Calculated properties

When tetragonal Sr$_2$IrAu$_3$Ga$_4$ intermetallic in #115 is calculated with DFT-r2SCAN, the energy of formation is -0.6 eV/atom.
We ran r2SCAN+rVV10 on C6H4ClOTl in I-4 and found that its energy of formation is -0.2 eV/atom.